Calculated properties

r2SCAN run on wurtzite GaN (space group P6₃mc, #186), Li-Li pair (Li_Ga–Liᵢ), charge -1, Cs symmetry, local vibrational mode: the 3rd highest of 9 found about its light atoms, mostly of atoms other than the defect's Li and Li, in a phonon gap (remark: its lab check passed, but had no case like this; further local modes may be missing) finished: isotope shift of the harmonic wavenumber (⁶Li in place of ⁷Li at both of the defect's Li) = 1.5 cm-1
r2SCAN on HSE06 geometries run on periclase (MgO), vacant Mg site, charge +1, spin 3/2, about C2v symmetry, nucleus: O with 6 Mg at 2.07 to 2.14 Å, 2.94 Å from the atom with the most spin, mean of 8 alike (remark: HSE06, which gave the structure, may spread the hole too far) finished: electric quadrupole interaction constant eQV_zz/h of O-17 = -0.68 MHz, spin-up minus spin-down electron count in the atom's Voronoi cell = 0.036 electrons
RPBE//rev-vdW-DF2 run on reaction chain-C6* → CCCCC* + C* on Si-terminated tetragonal MoSi2(112), chain-C6: a chain of bare carbon atoms (remark: the surface itself rearranges; only an estimate, as no saddle converged) finished: activation energy from the adsorbed reactant = 1.93 eV
HISS run on interstitial H near the interface of nitrided SiO2 on the polar faces of 4H-SiC, 1.2 Å into the amorphous SiO2 from interface 2, the C face, (000-1), of 4H-SiC against nitrided SiO2, bonded to 1 N at charge +1, bonded to 1 C at charge -1 (remark: one site in one model; shallow levels aren't counted; probably a metastable form) finished: thermodynamically stable charge state with E_F at the 4H-SiC valence band maximum = 1 e, stable defect charge in the n-type limit (E_F = E_CBM) of 4H-SiC = -1 e
RPBE//r2SCAN+rVV10 run on otherwise bare Si(001)-2×1 with one Ga atom in the nearest like top site that isn't bonded to the site, reaction H* + H* → H2(g) (recombinative desorption) at the two atoms of one dimer (Si-H and Si-H), 2.36 nm² cell (remark: r2SCAN+rVV10 missed its lab check on barriers) finished: activation barrier = 2.41 eV, reverse barrier from the adsorbed products = 0.70 eV
scalar-relativistic Hartree-Fock run on calcium–barium neutral-atom pair in isolation, lowest electronic state found, spin-unrestricted (remark: unlike r2SCAN's) finished: net number of unpaired spins at a separation of 0.3 Å = 2, net number of unpaired spins at a separation of 0.35 Å = 4, net number of unpaired spins at a separation of 0.4 Å = 0.00, net number of unpaired spins at a separation of 3.25 Å = 0.00
r2SCAN run on a-In–Ga–Zn–O with cation ratio In:Ga:Zn = 1:1:2, O atom (bonded to 4 Zn; 3.27 Å from the defect) at an O vacancy holding one H (charge +1; as H on metal; the missing O was bonded to 1 In, 1 Ga and 2 Zn; nearest metals Zn at 2.0 Å, Zn at 2.0 Å, In at 2.2 Å, Ga at 2.5 Å and Zn at 3.4 Å) (remark: such values missed their lab check; a learned potential made the glass) finished: ¹⁷O quadrupole coupling constant (C_Q) = -0.81 MHz, η_Q = 0.28
r2SCAN run on NiSi (space group Pnma, #62), Hf at the Si position (remark: not checked against measurements) finished: relative formation energy of Hf (most stable site = 0) under extreme Ni-rich conditions, at which a native defect forms at no energy cost = 0.00 eV, relative formation energy of Hf (most stable site = 0) under extreme Si-rich conditions, at which a native defect forms at no energy cost = 1.31 eV, formation energy above that of the most favorable Hf site, for chemical potentials at the middle of their allowed range = 0.00 eV
DD-r2SCAN run on diamond-cubic Ge, substitutional O, net spin 1 μB at charge -1 and 0 μB at charge -2 (remark: it has rearranged away from the named sites; such values missed their lab check) finished: PL band width W(0 K) for hole capture by the -2 state = 0.09 eV
optB88-vdW//rev-vdW-DF2 run on CCHCHO* dissociation to CCHCO* + H* at the (111) surface of copper (remark: not checked against measurements) finished: surface reaction energy ΔE, each adsorbate in its own cell = 0.87 eV
HSE06 run on oxygen vacancy (V_O) in amorphous indium gallium zinc oxide with In:Ga:Zn = 4:2:3, 168-atom sample no. 2, Fermi level at the conduction band minimum, against ½O2 (remark: a learned potential made the glass; not checked against measurements) finished: formation energy of the most favorable site in the +2 charge state = 1.77 eV, formation energy of the most favorable site in the 0 charge state = 2.01 eV
HSE06 run on F-for-O substitution in the Ru(0001)/a-SiO₂/Ru(0001) stack (excess O: 1.1 nm⁻²), 2.4 Å from the electrode's outer plane at interface 1, at a site bonded to 1 Ru + 1 Si, 10.5×10¹³ per cm² (remark: one site in one model; run without spin; only its sign was checked against measurements) finished: shift of the metal/oxide barrier for electrons (positive toward higher effective work function) = -0.48 eV